Simulation summary

At the ωB97X-D3(BJ) level, the transition structure for formation of BCl(CH3)2 and Si(CH3)4 via gas-phase ligand exchange of B(CH3)3 with SiCl(CH3)3 (S = 0 pathway) shows a bond-breaking B···C distance of 1.65 Å, a Mayer bond order of the breaking B–C bond of 0.94, a bond-breaking Si···Cl distance of 2.85 Å, a Mayer bond order of the breaking Si–Cl bond of 0.30, a B···Cl separation in the nascent bond of 2.02 Å and a Mayer bond order of the forming B-Cl bond of 0.80.